| Formula | Space group | Functional | Bulk modulus [GPa] |
|---|---|---|---|
| AgAuHgSiTe4 | I-4 | PET-OMAD-S (machine-learned potential) | 49 |